Simulation summary

formula; symmetry; system; functional; remark; μp in the photodiode [cm²/Vs]
Cd2B2O5; P-1, #2; wavelength: 248, thickness: 2000, diameter: 80, bias: 5, gap: HSE06, bands: semilocal, electron mobility: 100; AMSET (on r2SCAN's bands); with an input set by hand; 1.0